Formula  System  Functional  Remark  Result
P21/c-phase Hf0.5Zr0.5O2 with 3.12% of cation sites La, 3.12% of cation sites Gd and 1.56% of O sites vacant to compensate charge  relaxed lattice parameters and positions (zero stress), one Hf15Zr15LaGdO63 SQS, no configurational averaging  r2SCAN+rVV10  -  monoclinic angle β 98.9 degrees; V per cation 35.13 Å3
W (110), bare  reaction Hf(OtBu)4 → C16H35HfO4* + H* (by C-H scission; Hf(OtBu)4 = tetrakis(tert-butoxo)hafnium) at a full inhibitor layer of pyridine (bound by pyridine → C5H4N* + ½ H2; 4.7 per nm²), less one molecule per cell,, A = 1.48 nm² per cell  r2SCAN+rVV10  not checked against measurements; the inhibitors move aside, over an unknown barrier  ΔE_TS (vs. separated reactants) 0.06 eV; surface reaction barrier starting from the adsorbed state 1.46 eV; change in transition-state energy on inhibition, inhibited minus uninhibited, most favourable site on each surface 2.97 eV; final-state energy with products adsorbed, relative to reactants at infinite separation -0.37 eV
tetragonal (P42/nmc) Hf0.5Zr0.5O2 with Gd on 3.12% of the cation sites, Ga on 3.12% of the cation sites and compensating vacancies on 1.56% of the O sites  stress-free, one quasi-random Hf15Zr15GdGaO63 cell  DFT-LDA  not checked against measurements  shortest axis of the pseudocubic unit cell 5.025 angstrom; median of the three pseudocubic lattice parameters 5.029 angstrom; largest pseudocubic lattice parameter 5.103 angstrom
H-passivated Si0.5Ge0.5(100)-2×1 (one H on every dimer atom) after an uptake of 0.8 HF/nm²  recoil ejection of F from the surface, F bonded to 1 surface Si atom and 0.76 Å lower than the highest atom, initial velocity along the outward normal, 1.22 nm² supercell, T = 0 K  RPBE on r2SCAN geometries  not checked against measurements  unrelaxed binding energy of F (cost of removal as a neutral atom, all atoms fixed) 5.71 eV
melt-quenched amorphous InGaZnO4 (quench rate 3 K/ps)  O atom (bonded to 2 In, 1 Ga and 1 Zn at 1.88 to 2.25 Å), quenched, defect-free, sample ID 4  LAK on r2SCAN geometries  such values missed their lab check; a learned potential made the glass  ¹⁷O quadrupolar coupling constant C_Q 1.99 MHz
gas-phase reaction AsH2(OtBu) → AsH2 + OtBu  -  CCSD(T)//PBE0-D3(BJ)  not checked against measurements  enthalpy of bond dissociation at 298 K 277.3 kJ/mol
gaseous GeH(OH)3  name: trihydroxygermane  r2SCAN-D4//ωB97X-D3(BJ)  not checked against measurements; the ion is at best metastable  electron affinity E(optimized neutral) − E(optimized anion) -0.13 eV; VDE (anion) 1.57 eV
amorphous HfO2 with 6.7×10¹⁴ OH/cm²  reaction O-H* + HfCp(NMe2)3 → O-Hf(C5H5)(NMe2)2* + HNMe2 (HfCp(NMe2)3 = (cyclopentadienyl)tris(dimethylamido)hafnium) at a full inhibitor layer of 1,3-dimethylimidazol-2-ylidene (bound by IMe + H* → C5H9N2*; 0.8 per nm²), A = 1.19 nm² per cell  r2SCAN+rVV10  not checked against measurements; one patch of a glass that a learned potential made; the top may be a constrained point on the way into the layer  ΔE_TS (vs. separated reactants) -1.00 eV; change in transition-state energy on inhibition, inhibited minus uninhibited, most favourable site on each surface 0.73 eV